{"formula": "diamond cubic Si", "sg": "No. 227", "case": "molybdenum interstitial defect (Mo_i), charge +1, spin 1/2, about C3v symmetry, nucleus: Si with 4 Si at 2.36 to 2.37 Å, 5.93 Å from the atom with the most spin, mean of 3 alike", "xc": "HSE", "remark": "sensitive to the k-mesh; the isotropic part lacks core polarization", "A_iso(²⁹Si) [MHz]": -6.35, "²⁹Si anisotropic hyperfine parameter b (with A∥ = a + 2b) [MHz]": -1.03}
{"formula": "alpha-quartz SiO2", "sg": "P3221", "case": "P on Si's site next to a vacancy of Si, charge 0, spin 1/2, about C1 symmetry, nucleus: Si with 4 O at 1.60 to 1.61 Å, 4.16 Å from the atom with the most spin", "xc": "DD-PBE0 on HSE06 geometries", "remark": "the isotropic part lacks core polarization", "A_iso(²⁹Si) [MHz]": -0.46, "²⁹Si anisotropic hyperfine parameter b (with A∥ = a + 2b) [MHz]": -0.24}
{"formula": "4H-SiC", "sg": "P63mc", "case": "F on C's site, 4H polytype, charge +2, spin 1/2, on the quasi-cubic site of C, about Cs symmetry, nucleus: Si with 4 C at 1.87 to 1.89 Å, 3.08 Å from the atom with the most spin", "xc": "HSE", "remark": "this charge is never the stable one; the isotropic part lacks core polarization", "A_iso(²⁹Si) [MHz]": -25.4, "²⁹Si anisotropic hyperfine parameter b (with A∥ = a + 2b) [MHz]": -0.71}
{"formula": "sinoite (Si2N2O)", "case": "tin atom occupying a silicon lattice site (Sn_Si), charge -1, spin 1/2, about C1 symmetry, nucleus: Si with 1 O at 1.64 Å and 3 N at 1.66 to 1.72 Å, 3.09 Å from the atom with the most spin", "xc": "DD-PBE0 on HSE06 geometries", "remark": "this charge is never the stable one; the isotropic part lacks core polarization", "A_iso(²⁹Si) [MHz]": 6.59, "²⁹Si anisotropic hyperfine parameter b (with A∥ = a + 2b) [MHz]": -0.86}
{"formula": "β-Si3N4", "case": "native silicon interstitial (Si_i), charge +3, spin 1/2, about Cs symmetry, nucleus: Si with 4 N at 1.64 to 1.81 Å and 2 Si at 2.44 to 2.46 Å, part of the defect, 2.46 Å from the atom with the most spin", "xc": "HSE", "remark": "the isotropic part lacks core polarization", "A_iso(²⁹Si) [MHz]": -3.52, "²⁹Si anisotropic hyperfine parameter b (with A∥ = a + 2b) [MHz]": 0.23}